First-principles data

When the reaction N-[C2H6ClSi]* + HfCl4 → N-HfCl3* + [C2H6ClSi]Cl at a full inhibitor layer of dichlorodimethylsilane (bound by SiMe2Cl2 + H* → SiC2H6Cl* + HCl; 2.6 per nm²) on NH2/NH-terminated amorphous Si3N4 (4.3 NH2/nm², 4.3 NH/nm²) (slab cell with a surface area of 1.16 nm²) is calculated with r²SCAN+rVV10 (remark: one patch of a glass that a learned potential made; the slab has a lower form), the Bader charge on the reacting N atom in the transition state is -2.13 e, the Bader charge on the reacting Si atom in the transition state is 2.82 e, the Bader charge on the reacting Hf atom in the transition state is 2.52 e and the Bader charge on the reacting Cl atom in the transition state is -0.71 e.